Simulation summary

At the HSE06 on r2SCAN geometries level, a Zn atom (bonded to 4 O; 3.66 Å from the defect) at interstitial H (charge +1; as a hydroxyl; nearest metals In at 2.6 Å, In at 2.6 Å, In at 2.8 Å, Ga at 3.3 Å and In at 3.3 Å) in a-InGaZnO4 (remark: such values missed their lab check; a learned potential made the glass) shows a QCC C_Q for Zn-67 of -31.3 MHz.